Simulation summary

At the r²SCAN level, grain-boundary Ni in fcc Cu, S11 (332)[1-10] symmetric tilt boundary (solute swapped for a Cu atom 2.7 Å from the plane of the boundary, one per 1.20 nm² of boundary area) (remark: this method missed its lab check) shows a segregation energy from a substitutional site in bulk Cu (negative if bound) of 0.00 eV.